W2NiAl3 (space group R-3m, #166) by PBEsol → cell volume per atom 13.5 Å³ per atom
Mg2Pd2Al (space group Immm, #71) by r²SCAN → electron-phonon coupling strength λ 0.458, electronic mean free path ℓ at 300 K 9.973 nm
Ir7Cd (space group Fm-3m, #225) by PET-MAD-S 1.6 (machine-learned potential) (remark: without LO-TO splitting) → ω_max(Γ) 229 cm-1
InGa2P3 (space group Cmc21) by r²SCAN (remark: without LO-TO splitting) → ω_max(Γ) 384 cm-1